Computed values

MACE-MPA-0 (machine-learned potential) gives Mg2ZnCd3O6 (Cm) a bulk modulus of 98 GPa.

PET-OMat-S (machine-learned potential) predicts that metallic silver has a bulk modulus of 87 GPa. Experiment gives it a bulk modulus of 103.6 GPa (fcc, 298 K).

GFN1-xTB (tight binding) predicts that In6SbAs2P3 (P31m) has a bulk modulus of 59 GPa.

LAK predicts that Al4AsP3 (P-43m) has a bulk modulus of 86 GPa.

rigid-ion Morse (force field) predicts that lithium zinc orthogermanate (C2/m) has a bulk modulus of 146 GPa.

DFT-PBEsol predicts that MgZnO2 (P4/mmm) has a bulk modulus of 177 GPa.

DFT-PBE predicts that Na2TaNbO6 (R3) has a bulk modulus of 79 GPa.

PET-MAD-S 1.6+D3(BJ) (machine-learned potential) gives BiIn2SbTe6 (Cm) a bulk modulus of 32 GPa.

PET-OMat-S (machine-learned potential) predicts that Au4Ag (R-3m) has a bulk modulus of 124 GPa.

MACE-MPA-0+D3(BJ) (machine-learned potential) predicts that ScTaO4 (Pc) has a bulk modulus of 155 GPa.

PET-OMat-S+D3(BJ) (machine-learned potential) gives CsPbBrCl2 perovskite (P4/mmm) a bulk modulus of 23 GPa.

PET-OMAD-S+D3(BJ) (machine-learned potential) gives ScAl3N4 (Pm-3m) a bulk modulus of 232 GPa.

DFT-PBEsol gives AlIn2GaO6 (R3) a bulk modulus of 179 GPa.

DFT-PBEsol predicts that HfSnSi2O8 (I-4m2) has a bulk modulus of 217 GPa.

DFT-PBE predicts that TaVP2 (Imm2) has a bulk modulus of 188 GPa.

PET-OMat-S+D3(BJ) (machine-learned potential) gives InGaSSe (R3m) a bulk modulus of 29 GPa.